First-principles data

pristine NiAl(110), ordered monolayer of the alcohol C8H18O (R-OH → RO* + ½ H2, R = octyl) / rev-vdW-DF2 (remark: this kind of calculation missed its lab check) / packing density with the lower energy per molecule (3.46 vs. 4.33) 4.33 molecules/nm²
bare Ir(111), ordered monolayer of the phosphonic acid C11H25O3P (R-PO(OH)2 → RPO3H* + ½ H2, R = undecyl) / r2SCAN+rVV10 on rev-vdW-DF2 geometries (remark: this kind of calculation missed its lab check) / most stable coverage by energy per molecule (among 3.93, 4.49 and 5.24) 4.49 molecules/nm²
clean Pt(111), ordered monolayer of the phosphonic acid C4H11O3P (R-PO(OH)2 → RPO3H* + ½ H2, R = butyl) / r2SCAN+rVV10 on rev-vdW-DF2 geometries (remark: this kind of calculation missed its lab check; at one density or more, includes a rearrangement of the surface) / most stable coverage by energy per molecule (among 3.75, 4.28 and 5) 3.75 molecules/nm²
bare monoclinic ZrO2(-111), ordered monolayer of the sulfonic acid C10H5F17O3S (R-SO3H → RSO3* + H*, R = 1H,1H,2H,2H-perfluorodecyl, H* on a surface anion) / rev-vdW-DF2 (remark: this kind of calculation missed its lab check) / packing density with the lower energy per molecule (2.25 vs. 3.38) 2.25 molecules/nm²